First-principles data

With DFT-r2SCAN, we obtain for Heusler NbCo2Al (pressurized to 2 GPa) a calculated E_g of 0.00 eV.
Calculations on Mg2CrTaN4 (P2/m) (+0.75% axial strain in the [100] direction) with SevenNet-0 (machine-learned potential) yield a volume of 10.4 A^3/atom.
Calculations on NiAg2CuSn4 (C2/m) with SevenNet-l3i5 (machine-learned potential) yield a lowest optical phonon frequency at Γ (imaginary shown as negative) of 37.98 cm⁻¹.
With OFR2, we obtain for TiCo3Al5 (Imm2) (at the lattice parameters of TiPt3Al5) a calculated E_g of 0.00 eV.
Calculations on K2RuI6 (Fm-3m) with MACE-MPA-0 (machine-learned potential) yield an isotropic shear modulus μ (Hill approximation) of 2.21 GPa, a Hill-averaged Young's modulus of 6.14 GPa, an elastic stiffness coefficient c11 of 11.12 GPa, an elastic stiffness coefficient c12 of 8.58 GPa, an elastic stiffness coefficient c44 of 3.20 GPa and a Voigt-Reuss-Hill Poisson ratio ν_VRH of 0.391.
With DFT-HSE06, we obtain for ordered Cd0.25Mg0.75S0.625Te0.375 (P3m1) ((0001)-plane biaxial strain: +0.5%) a calculated direct band gap of 1.413 eV, a m_h* (harmonic average over directions) of 0.382 m_0, a strain energy E_s of 0.314 meV atom⁻¹ and an average in-plane stress (tensile positive) of 0.423 GPa.
Calculations on Al4Ni3Ag (P-4m2) with DFT-HSE06 yield a density of states within about 0.2 eV of the Fermi energy of 0.233 states/eV per atom.
With DFT-PBEsol, we obtain for NaZn2AlSe4 (Aem2) an E − E(I-42m ordering) of 17.72 meV atom⁻¹.
With DFT-PBEsol, we obtain for CuTlSe2 (P-4m2) a lowest optical phonon frequency at Γ (imaginary shown as negative) of 42.42 cm⁻¹.
Calculations on ordered PbSe0.6Te0.4 (C2/m) (pressurized to 1.5 GPa) with PET-OMAD-S (machine-learned potential) yield a volume of 29.4 A^3/atom.
With DFT-PBEsol, we obtain for K2Li2HfS4 (C2/m) (at the lattice parameters of K2Li2HfSe4) (remark: doubtful) a m_h* (harmonic average over directions) of 0.723 m_0.
With DFT-HSE06, we obtain for PdNi3Ge2 (P4mm) (remark: doubtful: it includes the strain energy of another functional's geometry) a heat of formation of -0.42 eV/atom.
With TM, we obtain for Co5Ti6 (Immm) (remark: doubtful: it includes the strain energy of another functional's geometry) a heat of formation of -0.27 eV/atom.
Calculations on V5TaSiC3 (P3m1) with DFT (LDA) yield a calculated E_g of 0.00 eV.
With DFT-PBEsol, we obtain for ordered AlP0.2Sb0.8 (I-4) (pressurized to 3 GPa) a m_h* (harmonic average over directions) of 0.234 m_0.
With PET-MAD-S 1.6 (machine-learned potential), we obtain for ordered GeS0.5Se0.25Te0.25 (R3m) (R3m ordered phase, 30% dissimilar pairs) a heat of formation of -0.12 eV/atom.